Simulation summary

| Crystal | Space group | Case | Functional | Remark | Result | measured |
|---|---|---|---|---|---|---|
| trigonal ScGaAl2N4 | P3m1 | neutral N monovacancy (next to 3 Ga and 1 Sc), 32-atom host supercell | DFT-PBE | doubtful | total spin moment per cell 0.114 Bohr magnetons; maximum atom-resolved spin moment 0.012 Bohr magnetons | - |
| orthorhombic TaW2 | Fmmm | Nb substituting for W, -1.2% biaxial strain in the (001) plane (cubic {110}), 6.25% Nb substitution | DFT-r2SCAN | - | electronic DOS in a window of about ±0.4 eV centered on the Fermi energy 0.511 states/eV per atom | - |
| trigonal TaNbN | P3m1 | neutral Nb-on-Ta antisite, 27-atom cell, μi = μi(pure element) | RPBE | doubtful: it includes the strain energy of another functional's geometry | formation energy 0.00 eV | - |
| hexagonal chromium disilicide | - | - | LAK | - | calculated maximum bandgap in the neighbourhood of the Fermi energy 0.739 eV; calculated highest occupied to lowest unoccupied eigenvalue gap 0.739 eV | band gap 0.3 eV (300 K) |